Calculated properties

Q: What does PBEsol give for Al4 Fe2 Mn1 (No. 166) (under 20 GPa) (remark: doubtful)?
A: The V/N is 11.7 A^3/atom.